Compound & Symmetry & Method & Remark & Result \\
\hline
Bi3SbSe6 & P2_1/m & r2SCAN + SOC & The undoped crystal's own electrons and holes change the coefficient by 10 μV/K or more up to 10¹⁸ per cm³ at 600 K and up to 10¹⁹ at 900 K, and the second set's often at heavier doping and lower temperature too. Those values, of which some even have their sign reversed, hang on the gap, and on giving electrons and holes the same relaxation time. r2SCAN usually makes a gap too narrow. HSE06 gives these bands a gap of 0.86 eV & intrinsic S at T = 300 K along the principal axis with the smallest σ -314 μV/K \\
K2AgVS4 & Fddd & r2SCAN + SOC & - & undoped b-axis Seebeck coefficient at 900 K 333 μV/K \\
BaLaAuTeSe2 & Cmcm & r2SCAN + SOC & - & thermopower S (undoped, a direction, 600 K) 179 μV/K; undoped b-axis Seebeck coefficient at 600 K -1110 μV/K; Seebeck coefficient Sc of the undoped material at 600 K 323 μV/K \\
Zn2Sn2Sb3P & C2 & r2SCAN + SOC & The undoped crystal's own electrons and holes change the coefficient by 10 μV/K or more up to 10¹⁹ per cm³ at 600 K and up to 10¹⁹ at 900 K, and the second set's often at heavier doping and lower temperature too. Those values, of which some even have their sign reversed, hang on the gap, and on giving electrons and holes the same relaxation time. r2SCAN usually makes a gap too narrow. HSE06 gives these bands a gap of 0.55 eV & Seebeck coefficient α (undoped, direction of maximum σ, T = 300 K) 9 μV/K \\
SrGaAlTe4 & P4/nbm & HSE06 + SOC & - & undoped Seebeck coefficient at 600 K -503 μV/K \\
GaGeSb & P-3m1 & r2SCAN + SOC & The undoped crystal's own electrons and holes change the coefficient by 10 μV/K or more up to 10²⁰ per cm³ at 300 K, up to 10²⁰ at 600 K and up to 10²⁰ at 900 K, and the second set's often at heavier doping and lower temperature too. Those values hang on the overlap, and on giving electrons and holes the same relaxation time. r2SCAN can close a real gap & undoped Seebeck coefficient at 300 K 1 μV/K; undoped Seebeck coefficient at 600 K 0 μV/K \\
Ba2BiSbS5 & Cmc2_1 & r2SCAN + SOC & The undoped crystal's own electrons and holes change the coefficient by 10 μV/K or more up to 10²⁰ per cm³ at 300 K, up to 10²⁰ at 600 K and up to 10²⁰ at 900 K, and the second set's often at heavier doping and lower temperature too. Those values hang on the gap, and on giving electrons and holes the same relaxation time. r2SCAN can close a real gap. HSE06 gives these bands a gap of 0.22 eV & thermopower S (undoped, a direction, 300 K) -4 μV/K \\
BaMg2Sn2 & P4/nmm & HSE06 + SOC & - & thermopower S (undoped, a direction, 300 K) 3 μV/K; thermopower S (undoped, a direction, 600 K) 3 μV/K; thermopower S (undoped, a direction, 900 K) -2 μV/K; Seebeck coefficient Sc of the undoped material at 300 K 10 μV/K; Seebeck coefficient Sc of the undoped material at 600 K 21 μV/K; Seebeck coefficient Sc of the undoped material at 900 K 28 μV/K \\
SnGeS3 & P2_1/c & r2SCAN + SOC & - & intrinsic S at T = 900 K along the principal axis with the smallest σ -108 μV/K \\
YAgSe2 & P2_12_12_1 & HSE06 + SOC & - & undoped Seebeck coefficient at 900 K 131 μV/K \\
Ba2YInSe5 & Cmc21 & r2SCAN + SOC & - & undoped b-axis Seebeck coefficient at 900 K -19 μV/K \\
Bi8Te9 & R-3m & r2SCAN + SOC & The undoped crystal's own electrons and holes change the coefficient by 10 μV/K or more up to 10²⁰ per cm³ at 300 K, up to 10²⁰ at 600 K and up to 10²⁰ at 900 K, and the second set's often at heavier doping and lower temperature too. Those values, of which some even have their sign reversed, hang on the overlap, and on giving electrons and holes the same relaxation time. r2SCAN can close a real gap. HSE06 gives these bands no gap & Seebeck coefficient Sc of the undoped material at 300 K -20 μV/K; Seebeck coefficient Sc of the undoped material at 600 K -71 μV/K \\